DFT results

Formula, Case, Functional, Remark, Result
a-Al2O3 with an OH site density of 7.2 sites/nm², "reaction O-H* + MoOCl4 → O-MoOCl3* + HCl at a full inhibitor layer of acetylacetone (enol) (bound by Hacac + OH* → C5H7O2* + H2O; 3.6 per nm²), less one molecule per cell,, 1.11 nm² cell, gas at 10 Pa", transition-state theory on r2SCAN+rVV10, "not checked against measurements; from a constrained structure, not a true saddle; one patch of a glass that a learned potential made; the slab has a lower form; with estimated vibrations", "E_a(from adsorbed state, 400 °C) in the Arrhenius rate law 0.05 eV; base-10 logarithm of the Arrhenius A factor for reaction from the adsorbed precursor state in s⁻¹ at 400 °C 12.3; log10 k_fwd (k_fwd in s⁻¹, adsorbed reactant) at 400 °C 11.9; lg(k_rev/s⁻¹), T = 400 °C 9.1; log10 of the reactive sticking probability at 400 °C -0.4"
a-HfO2 with an OH site density of 6.7 sites/nm², "reaction O-H* + Hf(NEtMe)4 → O-Hf(NEtMe)3* + HNEtMe (Hf(NEtMe)4 = tetrakis(ethylmethylamido)hafnium) at a full inhibitor layer of bis(dimethylamino)dimethylsilane (bound by SiMe2(NMe2)2 + H* → SiC4H12N* + C2H7N; 1.7 per nm²), 1.19 nm² cell, gas at 10 Pa", transition-state theory on ωB97M-V//r2SCAN+rVV10, "not checked against measurements; a surface atom is drawn up, over an unknown barrier; an unconfirmed saddle; one patch of a glass that a learned potential made; with estimated vibrations", "E_a(from adsorbed state, 250 °C) in the Arrhenius rate law 1.73 eV; log10 k_fwd (k_fwd in s⁻¹, adsorbed reactant) at 250 °C -5.7; lg(k_rev/s⁻¹), T = 250 °C 2.1; log10 of the reactive sticking probability at 250 °C -15.9"
a-SiO2 with an OH site density of 4.1 sites/nm², "reaction O-H* + Mo(NMe2)4 → O-Mo(NMe2)3* + HNMe2 (Mo(NMe2)4 = tetrakis(dimethylamido)molybdenum) at a full inhibitor layer of (dimethylamino)trimethylsilane (bound by SiMe3(NMe2) + H* → SiC3H9* + C2H7N; 2.8 per nm²), 1.45 nm² cell, gas at 10 Pa", transition-state theory on optB88-vdW//r2SCAN+rVV10, "not checked against measurements; from a constrained structure, not a true saddle; one patch of a glass that a learned potential made; the slab has a lower form; with estimated vibrations", "E_a(from adsorbed state, 250 °C) in the Arrhenius rate law 2.58 eV; log10 k_fwd (k_fwd in s⁻¹, adsorbed reactant) at 250 °C -15.0; lg(k_rev/s⁻¹), T = 250 °C 5.4; log10 of the reactive sticking probability at 250 °C -27.2"
bare (110) face of tungsten, "reaction PhCOOH → C7H5O2* + H* (by O-H scission; PhCOOH = benzoic acid), 1.13 nm² cell, gas at 10 Pa", transition-state theory on rev-vdW-DF2//r2SCAN+rVV10, this method missed its lab check on sticking probabilities, "E_a(from adsorbed state, 250 °C) in the Arrhenius rate law 0.24 eV; log10 k_fwd (k_fwd in s⁻¹, adsorbed reactant) at 250 °C 10.8; lg(k_rev/s⁻¹), T = 250 °C -2.1; log10 of the reactive sticking probability at 250 °C 0.0"
amorphous Si3N4 with surface densities of 4.3 NH2 and 4.3 NH per nm², "reaction N-H* + HfCl4 → N-HfCl3* + HCl at a full inhibitor layer of methanesulfonic acid (bound by MeSO3H + NH2* → CH3SO3* + NH3; 3.4 per nm²), less one molecule per cell,, 1.16 nm² cell, gas at 10 Pa", transition-state theory on optB88-vdW//r2SCAN+rVV10, not checked against measurements; an unconfirmed saddle; its edge-sharing tetrahedra may be unusually reactive; one patch of a glass that a learned potential made; the slab has a lower form; with estimated vibrations, "E_a(from adsorbed state, 250 °C) in the Arrhenius rate law 1.23 eV; log10 k_fwd (k_fwd in s⁻¹, adsorbed reactant) at 250 °C 1.2; lg(k_rev/s⁻¹), T = 250 °C 8.3; log10 of the reactive sticking probability at 250 °C -4.6"
"monoclinic ZrO2(-111), hydroxylated (4.5 bridging OH per nm²)", "reaction O-H* + Mo(NMe2)4 → O-Mo(NMe2)3* + HNMe2 (Mo(NMe2)4 = tetrakis(dimethylamido)molybdenum), 1.33 nm² cell, gas at 10 Pa", transition-state theory on rev-vdW-DF2//r2SCAN+rVV10, this method missed its lab check on sticking probabilities; a lower path may exist; includes a rearrangement of the surface; its electronic state is in doubt, "E_a(from adsorbed state, 250 °C) in the Arrhenius rate law 0.31 eV; log10 k_fwd (k_fwd in s⁻¹, adsorbed reactant) at 250 °C 9.4"
bare (0001) face of ruthenium, "reaction HfI4 → HfI3* + I* at a full inhibitor layer of trimethoxy(propyl)silane (bound by Si(nPr)(OMe)3 → SiC6H15O3* + ½ H2; 1.9 per nm²), less one molecule per cell,, 1.57 nm² cell, gas at 10 Pa", transition-state theory on rev-vdW-DF2//r2SCAN+rVV10, not checked against measurements; an unconfirmed saddle; with estimated vibrations, "E_a(from adsorbed state, 250 °C) in the Arrhenius rate law 0.20 eV; log10 k_fwd (k_fwd in s⁻¹, adsorbed reactant) at 250 °C 11.2; lg(k_rev/s⁻¹), T = 250 °C 12.4; lg(r_f / s⁻¹) per site, reverse reaction excluded, T = 250 °C 3.9"
bare (110) face of molybdenum, "reaction [CHO2]* + MoCl5 → Cl* + [CHO2]MoCl4* at a full inhibitor layer of HCOOH (bound by HCOOH → CHO2* + ½ H2; 7.2 per nm²), 1.54 nm² cell, gas at 10 Pa", transition-state theory on optB88-vdW//r2SCAN+rVV10, "not checked against measurements; each molecule is taken to wait as the bound ion; from a constrained structure, not a true saddle; the adsorbed precursor is ionized, so this holds only at about one per cell; the constraint may raise the top; with estimated vibrations", "E_a(from adsorbed state, 400 °C) in the Arrhenius rate law 1.12 eV; log10 k_fwd (k_fwd in s⁻¹, adsorbed reactant) at 400 °C 3.6; lg(r_f / s⁻¹) per site, reverse reaction excluded, T = 400 °C 1.8"
Ge(100)-(2×1):H with one H per dimer atom, "reaction Ge-H* + SnCl4 → Ge-Cl* + SnHCl3, 1.28 nm² cell, gas at 10 Pa", transition-state theory on r2SCAN+rVV10, this method missed its lab check on sticking probabilities, "E_a(from adsorbed state, 250 °C) in the Arrhenius rate law 0.85 eV; base-10 logarithm of the Arrhenius A factor for reaction from the adsorbed precursor state in s⁻¹ at 250 °C 12.3; log10 k_fwd (k_fwd in s⁻¹, adsorbed reactant) at 250 °C 4.1; lg(k_rev/s⁻¹), T = 250 °C 4.4; log10 of the reactive sticking probability at 250 °C -8.6"
AlN(0001) with 0.75 ML NH2 + 0.25 ML NH3 on the surface Al atoms, "reaction N-H* + HfCp2Me2 → N-Hf(C5H5)2Me* + CH4 (HfCp2Me2 = bis(cyclopentadienyl)dimethylhafnium), 1.00 nm² cell, gas at 10 Pa", transition-state theory on HSE06-D3(BJ)//r2SCAN+rVV10, "r2SCAN+rVV10 missed its lab check on sticking probabilities; a higher saddle may lie on the way; an approximate top, which may be no true saddle; the polar slab has an unscreened field; the saddle may be that of another motion; with estimated vibrations", "E_a(from adsorbed state, 250 °C) in the Arrhenius rate law 2.33 eV; log10 k_fwd (k_fwd in s⁻¹, adsorbed reactant) at 250 °C -10.5; lg(k_rev/s⁻¹), T = 250 °C -8.0; log10 of the reactive sticking probability at 250 °C -21.6"
amorphous TiO2 with 4.1 OH per nm², "reaction O-H* + Hf(NMe2)4 → O-Hf(NMe2)3* + HNMe2 (Hf(NMe2)4 = tetrakis(dimethylamido)hafnium) at a full inhibitor layer of aniline (bound by aniline + OH* → C6H6N* + H2O; 2.7 per nm²), less one molecule per cell,, 1.46 nm² cell, gas at 10 Pa", transition-state theory on optB88-vdW//r2SCAN+rVV10, "not checked against measurements; from a constrained structure, not a true saddle; one patch of a glass that a learned potential made; with estimated vibrations", "E_a(from adsorbed state, 250 °C) in the Arrhenius rate law 0.68 eV; log10 k_fwd (k_fwd in s⁻¹, adsorbed reactant) at 250 °C 6.6; lg(k_rev/s⁻¹), T = 250 °C -0.6; log10 of the reactive sticking probability at 250 °C 0.0"
bare (111) face of copper, "reaction HfCpCl3 → HfCl3* + C5H5* (HfCpCl3 = trichloro(cyclopentadienyl)hafnium) at a full inhibitor layer of acetylacetone (enol) (bound by Hacac → C5H7O2* + ½ H2; 2.7 per nm²), 1.48 nm² cell, gas at 10 Pa", transition-state theory on rev-vdW-DF2//r2SCAN+rVV10, "not checked against measurements; from a constrained structure, not a true saddle; the inhibitors move aside, over an unknown barrier; with estimated vibrations", "E_a(from adsorbed state, 250 °C) in the Arrhenius rate law 0.99 eV; log10 k_fwd (k_fwd in s⁻¹, adsorbed reactant) at 250 °C 3.6; lg(r_f / s⁻¹) per site, reverse reaction excluded, T = 250 °C -5.7"
bare (100) face of TiN, "reaction [C3H7O]* + Ru(EtCp)2 → EtCp* + [C3H7O]Ru(EtCp) (Ru(EtCp)2 = bis(ethylcyclopentadienyl)ruthenium) at a full inhibitor layer of isopropanol (bound by iPrOH → C3H7O* + ½ H2; 5.0 per nm²), 1.78 nm² cell, gas at 10 Pa", transition-state theory on r2SCAN+rVV10, "not checked against measurements; from a constrained structure, not a true saddle; its electronic state is in doubt; with estimated vibrations", "E_a(from adsorbed state, 250 °C) in the Arrhenius rate law 8.73 eV; base-10 logarithm of the Arrhenius A factor for reaction from the adsorbed precursor state in s⁻¹ at 250 °C 13.5; log10 k_fwd (k_fwd in s⁻¹, adsorbed reactant) at 250 °C -70.6"
a-Ta2O5 with an OH site density of 4.7 sites/nm², "reaction [C6H6N]* + MoCl5 → Cl* + [C6H6N]MoCl4* at a full inhibitor layer of aniline (bound by aniline + OH* → C6H6N* + H2O; 3.9 per nm²), 1.27 nm² cell, gas at 10 Pa", transition-state theory on r2SCAN+rVV10, "not checked against measurements; from a constrained structure, not a true saddle; its electronic state is in doubt; one patch of a glass that a learned potential made; the adsorbed precursor is ionized, so this holds only at about one per cell; the slab has a lower form; the top may be a constrained point on the way into the layer; with estimated vibrations", "E_a(from adsorbed state, 400 °C) in the Arrhenius rate law 0.69 eV; base-10 logarithm of the Arrhenius A factor for reaction from the adsorbed precursor state in s⁻¹ at 400 °C 12.7; log10 k_fwd (k_fwd in s⁻¹, adsorbed reactant) at 400 °C 7.5; lg(r_f / s⁻¹) per site, reverse reaction excluded, T = 400 °C 1.0"
bare (111) face of platinum, "reaction Ru(dmbd)(CO)3 → Ru(dmbd)(CO)2* + CO* (Ru(dmbd)(CO)3 = tricarbonyl(2,3-dimethylbutadiene)ruthenium), 1.07 nm² cell, gas at 10 Pa", transition-state theory on rev-vdW-DF2//r2SCAN+rVV10, this method missed its lab check on sticking probabilities; its electronic state is in doubt; the adsorbed molecule has a nearly broken bond, "E_a(from adsorbed state, 250 °C) in the Arrhenius rate law 0.17 eV; log10 k_fwd (k_fwd in s⁻¹, adsorbed reactant) at 250 °C 11.3"
amorphous WO3 with 4.1 OH/nm² (model of the native oxide on W), "reaction O-H* + HfCp2Cl2 → O-Hf(C5H5)2Cl* + HCl (HfCp2Cl2 = dichlorobis(cyclopentadienyl)hafnium), 1.46 nm² cell, gas at 10 Pa", transition-state theory on HSE06-D3(BJ)//r2SCAN+rVV10, r2SCAN+rVV10 missed its lab check on sticking probabilities; a lower path may exist; a structure isn't fully relaxed; one patch of a glass that a learned potential made, "E_a(from adsorbed state, 250 °C) in the Arrhenius rate law 0.58 eV; log10 k_fwd (k_fwd in s⁻¹, adsorbed reactant) at 250 °C 6.2; lg(k_rev/s⁻¹), T = 250 °C 7.5; log10 of the reactive sticking probability at 250 °C -0.8"